tetragonal Al6MoTi (No. 123), He in an interstitial position (He_i); r²SCAN; binding energy (BE) of one additional He atom: -3.99 eV; effective volume of one added helium atom: 8.2 Å3; change in total magnetization of the cell upon insertion of one He atom: 0.00 μB
orthorhombic Ta3W (No. 71), He in an interstitial position (He_i); r²SCAN; binding energy (BE) of one additional He atom: -3.86 eV; effective volume of one added helium atom: 4.9 Å3; change in total magnetization of the cell upon insertion of one He atom: 0.00 μB
Hf3Al3C5 (P63/mmc), interstitial He; r²SCAN (remark: in a cell of 66 atoms); binding energy (BE) of one additional He atom: -2.12 eV; effective volume of one added helium atom: 3.3 Å3
monoclinic C2V5 (No. 12), He in an interstitial position (He_i); r²SCAN (remark: in a cell of 14 atoms); binding energy (BE) of one additional He atom: -3.26 eV; effective volume of one added helium atom: 5.4 Å3